Formula	Symmetry	Functional	Result
MoV3Ta2	No. 166	r2SCAN meta-GGA	electrons per atom (filled shells, Ta 5d) 3.9; band centre from the Fermi level (filled shells, Ta 5d) -1.64 eV; electrons per atom (filled shells, V 3d) 3.9; band centre from the Fermi level (filled shells, V 3d) -1.43 eV; electrons per atom (filled shells, Mo 4d) 5.4; band centre from the Fermi level (filled shells, Mo 4d) -2.25 eV
BeCuP	No. 129	r2SCAN meta-GGA	nearest neighbours (Be–P) 2.22 Å; nearest neighbours (Cu–P) 2.39 Å